Task: estimate the r2SCAN ΔSCF on r2SCAN+rVV10 geometries result for a Si atom (in H5Si2; bonded to 3 H and Si) of reacted Si2H6 (split into H5Si2 (on O) and H (on Si)) on dried non-crystalline SiO2 with strained, surface-exposed Si and free OH at an areal density of 1.4 nm⁻² (coverage 0.69 per nm²) (remark: not checked against measurements; one small patch, and a learned potential made the glass; the surface is metastable, as it has a lower form; other products may be lower).
Answer: Si 2p3/2 binding energy shift relative to Si bonded to 3 H and Si in gas-phase Si2H6 -0.77 eV, ΔBE_initial-state(Si 2p3/2) vs. Si bonded to 3 H and Si in Si2H6(g) 0.06 eV and core-hole screening contribution to the Si 2p3/2 binding energy shift with respect to Si bound to 3 H and another Si in gaseous Si2H6 -0.83 eV

Task: estimate the PBEsol ΔSCF on r2SCAN+rVV10 geometries result for a Si atom (in Cl5Si2; bonded to 2 Cl and Si, and to 3 O of the surface) of the adsorbed product of the step O-H* + Si2Cl6 → O-Si(SiCl3)Cl2* + HCl (SiCl3 = trichlorosilyl) on hydroxylated α-Al2O3(0001) surface with 15.3 bridging OH groups per nm² (coverage 0.73 per nm²) (remark: not checked against measurements; the product may have lower forms).
Answer: Si 2p3/2 binding energy shift relative to Si bonded to 3 Cl and Si in gas-phase Si2Cl6 -2.89 eV

Task: estimate the RPBE ΔSCF on r2SCAN+rVV10 geometries result for a Si atom (bonded to 2 H and 2 Cl) of intact adsorbed SiH2Cl2 on clean (110) surface of RuAl (coverage 1.00 per nm²) (remark: not checked against measurements; at best metastable, as a reacted form is lower).
Answer: Si 2p3/2 core-level shift (CLS) referenced to Si with 2 H and 2 Cl neighbors in the free SiH2Cl2 molecule, with the adsorbate-free substrate's work function added -1.82 eV

Task: estimate the r2SCAN ΔSCF on r2SCAN+rVV10 geometries result for a Si atom (in Cl5Si2; bonded to 2 Cl and Si, and to O of the surface) of reacted Si2Cl6 (split into Cl5Si2 (on O) and Cl (with no bond to the surface)) on amorphous HfO2 with 6.7 OH per nm² (coverage 0.84 per nm²) (remark: not checked against measurements; one small patch, and a learned potential made the glass; other products may be lower).
Answer: Si 2p3/2 binding energy shift relative to Si bonded to 3 Cl and Si in gas-phase Si2Cl6 -2.30 eV, ΔBE_initial-state(Si 2p3/2) vs. Si bonded to 3 Cl and Si in Si2Cl6(g) -1.41 eV and core-hole screening contribution to the Si 2p3/2 binding energy shift with respect to Si bound to 3 Cl and another Si in gaseous Si2Cl6 -0.89 eV